DFT results

SOGGA run on Ti8Zn3Pt in C2/m finished: formation energy from the elements = -0.30 eV per atom
SevenNet-l3i5 (machine-learned potential) run on In4AlN2P3 in R3m finished: V/N = 20.6 Å³/atom
r2SCAN run on AuAg2 in C2/m finished: lowest zone-center optical phonon frequency (negative if imaginary) = 48.49 cm^-1
LDA run on rhombohedral aluminum carbide, shear strain of +2.25% between the [1-100] and [0001] directions finished: E_strain = 1.951 meV/atom, shear stress = 2.478 GPa